Compound  Space group  Method  Remark  Energy of mixing from LaAg2Si2 and LaCo2Si2 in the I4/mmm structure [meV/atom]
La2Co3AgSi4  No. 21  SevenNet-0 (machine-learned potential)  doubtful: the cell and its end members may not have kept one structure  71.97